Calculated properties

gas-phase transition state of RhF6 + SiH3N(CH3)2 -> Rh(N(CH3)2)F5 + SiH3F (ligand exchange), quartet surface
functional: ωB97X-D3(BJ)
Rh-F distance (breaking bond): 2.42 Å
Rh-F Mayer bond order (breaking bond): 0.18
Si-N distance (breaking bond): 2.73 Å
Si-N Mayer bond order (breaking bond): 0.09
Rh-N distance (forming bond): 2.89 Å
Rh-N Mayer bond order (forming bond): 0.13